Simulation summary

## a-In₂O₃, O atom (bonded to 4 In; 2.59 Å from the defect) at interstitial H (charge -1; as H on metal; nearest metals In at 1.8 Å, In at 2.0 Å, In at 2.5 Å, In at 3.3 Å and In at 3.7 Å)
LAK on r²SCAN geometries results
remark: such values missed their lab check; a learned potential made the glass; usually not the lowest form at this charge
quadrupole coupling C_Q of ¹⁷O: -1.98 MHz

## beta-Si₃N₄ [P6₃/m, no. 176], Auᵢ defect, charge -2, spin 1/2, about Cs symmetry, nucleus: Si with 5 N at 1.73 to 2.05 Å, 3.58 Å from the atom with the most spin
PBEsol on HSE06 geometries results
remark: this charge is never the stable one; the isotropic part lacks core polarization
isotropic ²⁹Si hyperfine coupling a: -19.5 MHz
axial ²⁹Si hyperfine coupling b (A∥ = a + 2b): -2.64 MHz

## gaseous HfCl(NH2)2⁻, singlet, anion of: diamidochlorohafnium
ωB97X-D3(BJ) results
Hf-Cl distance: 2.432 Å
Hf-N distance (center to ligand): 2.059 Å
smallest Cl-Hf-N angle: 119 degrees
largest Cl-Hf-N angle: 128 degrees
N-Hf-N angle: 113 degrees

## cleavage of the InH₂–Cl bond in gas-phase InH₂Cl
CCSD(T)//ωB97X-D3(BJ) results
remark: not checked against measurements
bond dissociation energy at 0 K: 4.19 eV

## Pca2_1 Hf₀.₅Zr₀.₅O₂(111) ferroelectric capacitor with Pt(111) electrodes under short-circuit boundary conditions, 6 cation planes thick, ordered alloy, fcc Pt strained to fit the film, abrupt single-domain model, polarization counted from cubic fluorite, polarized from bottom to top, with one O vacancy just under cation plane 2 from the bottom (by its place in the cubic fluorite), on a site that is threefold in the bulk, one per 45 Å², neutral cell
PBEsol with a finer k-mesh on r²SCAN+rVV10 geometries results
remark: not checked against measurements; an electrode reconstructed; the defect is spread over several sites
vacancy formation energy (relative to O2 at 0 K, uncorrected): 3.59 eV

## single Cs atom on freestanding graphene with a divacancy whose 4 edge carbons each bind a single H, at the relaxed adatom position
r²SCAN+rVV10 results
Bader charge of Cs: 0.89 e
shortest Cs-C distance: 3.10 Å

## non-crystalline TiO₂ with 4.1 surface OH groups per square nanometer, reaction [C5H7O2]* + Ru(tmm)(CO)3 → [C5H7O2]Ru(tmm)(CO)2* + CO (Ru(tmm)(CO)3 = tricarbonyl(trimethylenemethane)ruthenium) at a full inhibitor layer of acetylacetone (enol) (bound by Hacac + OH* → C5H7O2* + H2O; 2.0 per nm²), less one molecule per cell,, A = 1.46 nm², P = 10 Pa
transition-state theory on optB88-vdW//r²SCAN+rVV10 results
remark: not checked against measurements; an unconfirmed saddle; one patch of a glass that a learned potential made; with estimated vibrations
log10 of the rate constant of the reaction from the adsorbed state in s⁻¹ (250 °C): -6.2

## Nb [Im-3m, no. 229], off-center Cl on the Nb site
LAK + defect scattering theory results
residual resistivity in the dilute limit: 6.58 μΩ cm per at.%